{"formula": "orthorhombic Bi2Se3", "sg": "Pnma", "case": "(100) surface, 11.7 Å film", "xc": "PET-OMAD-S (machine-learned potential)", "specific surface energy [J m-2]": 0.1}
{"formula": "(010)-oriented orthorhombic BeS2SeZn2 surface", "sg": "Imm2", "case": "d_slab = 22.2 Å", "xc": "r2SCAN", "ionization potential [eV]": 6.1}
{"formula": "(111)-oriented cubic strontium fluoride surface", "sg": "Fm-3m", "case": "d_slab = 13.3 Å", "xc": "HSEsol", "calculated smallest direct gap [eV]": 8.384}
{"formula": "triclinic CN7Zr8", "sg": "P-1", "xc": "r2SCAN", "density of electronic states g(E) within roughly 0.4 eV on either side of the Fermi level [states/eV per atom]": 0.302}
{"formula": "(111)-oriented face-centered cubic cobalt surface", "case": "d_slab = 6.1 Å", "measured": "Co (fcc, Fm-3m): work function 5 eV", "xc": "PBE", "workfunction [eV]": 5.0}
{"formula": "monoclinic IrO8Ru2W", "sg": "P2/m", "xc": "PET-OMat-S (machine-learned potential)", "Hill shear modulus [GPa]": 97.25, "VRH Young's modulus [GPa]": 257.3, "highest zone-center phonon frequency of the computed cell [cm⁻¹]": 750.1, "mixing energy relative to WRu3O8 and WIr3O8 in the P2/m structure [meV/atom]": -0.761}
{"formula": "rock-salt scandium arsenide", "sg": "Fm-3m", "case": "neutral antisite Sc on the As sublattice, 32-atom cell, As-rich growth conditions", "xc": "LDA", "remark": "doubtful: it includes the strain energy of another functional's geometry", "formation energy E_f [eV]": 7.6}
{"formula": "monoclinic ZrO2", "sg": "P21/c", "case": "(010) surface, 5.2 Å film", "xc": "PBEsol", "average nearest-neighbor distance [Å]": 1.977, "z_max − z_min of the slab's atomic positions [Å]": 4.149, "minimum atomic pair distance r_min [Å]": 1.928}
{"formula": "monoclinic AsNb3P3Ta", "sg": "Cm", "case": "neutral antisite P on the Nb sublattice (site 1 of 3), 24-atom supercell, elemental reference states", "xc": "PET-OMat-S (machine-learned potential)", "formation energy E_f [eV]": 3.2}
{"formula": "tetragonal TlGaTe2 (thallium gallium telluride)", "sg": "I4/mcm", "case": "(101) slab, d_slab = 5.3 Å", "xc": "HSE06@PBE", "electron affinity [eV]": 3.9}
{"formula": "wurtzite CdTe", "sg": "P63mc", "case": "(11-20) surface, 4.6 Å film", "measured": "CdTe (F-43m): ionisation energy 5.78 eV", "xc": "PBEsol", "ionization potential [eV]": 5.6}
{"formula": "(11-20)-oriented trigonal AlGaNP surface", "sg": "P3m1", "case": "d_slab = 7.0 Å", "xc": "HSE06", "electron affinity [eV]": 3.8}